Calculated properties

Task: estimate the r2SCAN+rVV10 result for Ba2FeSbS5 (space group Pnma).
Answer: mean phonon frequency ⟨ω⟩ for Ba atoms 83 cm^-1, mean phonon frequency ⟨ω⟩ for Fe atoms 218 cm^-1, mean phonon frequency ⟨ω⟩ for Sb atoms 112 cm^-1 and mean phonon frequency ⟨ω⟩ for S atoms 212 cm^-1

Task: estimate the r2SCAN with spin–orbit coupling result for p-type conduction in CuAu2InO6 (space group No. 15) (remark: The undoped crystal's own electrons and holes change the coefficient by 10 μV/K or more up to 10¹⁹ per cm³ at 600 K and up to 10²⁰ at 900 K, and the second set's often at heavier doping and lower temperature too. Those values, of which some even have their sign reversed, hang on the gap, and on giving electrons and holes the same relaxation time. r2SCAN usually makes a gap too narrow. HSE06 gives these bands a gap of 1.81 eV; The holes are so heavy that they may hop rather than move in bands, which the calculation assumes).
Answer: Seebeck coefficient α for a doping density of 1e+18/cm³ at 900 K -144 μV/K, Seebeck coefficient α for a doping density of 1e+19/cm³ at 900 K -31 μV/K, Seebeck coefficient α for a doping density of 1e+20/cm³ at 900 K 374 μV/K and Seebeck coefficient α for a doping density of 1e+21/cm³ at 900 K 236 μV/K

Task: estimate the r2SCAN result for Na2CdGe2S6 (space group No. 9).
Answer: wavenumber of the most intense infrared band 338 cm^-1, highest infrared intensity among the vibrational modes 314 km/mol, summed IR intensity ΣI_IR 2896 km/mol and maximum polar LO phonon wavenumber 448 cm^-1

Task: estimate the r2SCAN result for magnesium oxide (space group No. 72) (for T = 300 K).
Answer: frequency at which the normalised accumulated lattice thermal conductivity for 100 nm crystallites reaches 50% 175 cm^-1 and frequency at which the normalised accumulated lattice thermal conductivity for 100 nm crystallites reaches 90% 344 cm^-1

Q: What does r2SCAN give for Ru2ZrSi (space group No. 225) (for T = 600 K)?
A: The phonon thermal conductivity (κph) is 8.1 W/(m K), the isotopically pure κph is 8.6 W/(m K), the phonon thermal conductivity κph in grains of size 100 nm is 6.7 W/(m K), the lattice thermal diffusivity (D_lat) is 2.9 mm²/s, the CV per unit volume is 2.75 MJ/(m³ K) and the heat-capacity-weighted mean anharmonic linewidth relative to frequency (%) is 1.3.

Task: estimate the r2SCAN with spin–orbit coupling result for electrons in Ca2HfS4 (space group Cmmm).
Answer: largest ratio of power factor to scattering time at 300 K with a thermopower of at least 100 μV/K in magnitude 8.3 ×10¹⁰ W/(m K² s)

Q: What does r2SCAN give for sodium pyrosulfate (space group No. 2)?
A: The rms vibrational amplitude of O in the a direction at 298 K is 0.137 angstrom, the square root of the b-axis mean-square displacement of O at 298 K is 0.137 angstrom and the square root of the c-axis mean-square displacement (MSD) of O at 298 K is 0.137 angstrom.

Task: estimate the r2SCAN with spin–orbit coupling result for electron transport in TaNb3V4O20 (space group No. 6).
Answer: Seebeck coefficient α for a doping density of 1e+18/cm³ at 600 K -612 μV/K, Seebeck coefficient α for a doping density of 1e+19/cm³ at 600 K -415 μV/K, Seebeck coefficient α for a doping density of 1e+20/cm³ at 600 K -227 μV/K and Seebeck coefficient α for a doping density of 1e+21/cm³ at 600 K -78 μV/K

Task: estimate the r2SCAN result for marcasite-type nickel diselenide (space group No. 58) (for T = 600 K).
Answer: 3rd-order/2nd-order force ratio in percent for thermal displacements with classical statistics 26, Γ_4ph as a percentage of Γ_total for heat-carrying phonons 17 and wave-like tunneling share of κL in percent 3

Q: What does PBEsol give for MnIr4 (space group I4/m)?
A: The a-axis resistivity at 300 K is 20 μΩ·cm and the ρc(300 K) is 21 μΩ·cm.

Task: estimate the r2SCAN with spin–orbit coupling result for TlNbOBr4 (space group C2).
Answer: Seebeck coefficient at zero doping and T = 600 K 171 μV/K and Seebeck coefficient at zero doping and T = 900 K 150 μV/K

Q: What does HSE06 with spin–orbit coupling give for TlAgSe (space group No. 62)?
A: The intrinsic a-axis thermopower at 600 K is -300 μV/K, the intrinsic a-axis thermopower at 900 K is -161 μV/K, the intrinsic Seebeck coefficient along the b axis at 600 K is -298 μV/K, the intrinsic Seebeck coefficient along the b axis at 900 K is -236 μV/K, the Seebeck coefficient along c at zero doping and T = 600 K is -386 μV/K and the Seebeck coefficient along c at zero doping and T = 900 K is -289 μV/K.